| crystal | space group | case | measured | functional | remark | result |
|---|---|---|---|---|---|---|
| monoclinic ordered Mg0.2Hg0.8Te | Cm | substitutional Ga impurity at the Hg site (Ga_Hg) (site 3 of 4), substitution level 1/12 | - | HSE06 | - | calculated largest gap near EF 0.207 eV; calculated highest occupied to lowest unoccupied eigenvalue gap 0.000 eV |
| cubic AuCuSi | F-43m | (110) face, thickness t = 6.1 Å | - | SevenNet-0 (machine-learned potential) | - | γ_surf 0.63 J/m2 |
| W2Fe3P | P63/mmc | (10-10) surface, 4.1 Å film | - | HSE06 | doubtful: it includes the strain energy of another functional's geometry | γ_surf 2.96 J/m2 |
| hexagonal ordered HfAs0.5P0.5 | P63/mmc | neutral As antisite on the P site (As_P), 32-atom host supercell, chemical potentials taken from the elemental phases | - | rVV10 | doubtful: it includes the strain energy of another functional's geometry | defect formation enthalpy ΔHf 1.08 eV |
| ZrS2Br2 | P-1 | - | - | rev-vdW-DF2 | - | reciprocal of the direction-averaged inverse hole effective mass 1.565 m_0 |
| LiGaO2 | I-42d | (110) surface, 4.7 Å film | bulk LiGaO2 (orthorhombic, Pna21): band gap = 5.6 eV | HSE06 | - | calculated Eg 4.15 eV |
| trigonal Ru3Rh2Co5 | P3m1 | substitutional Ga impurity at the Co site (Ga_Co) (site 5 of 5), 20% Ga doping | - | PBEsol | doubtful | N(E) within ~0.4 eV of EF 1.171 states/eV per atom; M_tot per cell 5.073 μB |
| trigonal ordered Mg0.5Cd0.5S0.75Se0.25 | P3m1 | - | - | r2SCAN | - | a-axis length 4.135 angstrom; c-axis length 13.44 angstrom |